DFT (r2SCAN) gives Sc2InP (R-3m) a real permittivity ε′ at 633 nm of 6.4 and an imaginary part of the dielectric function at 633 nm of 16.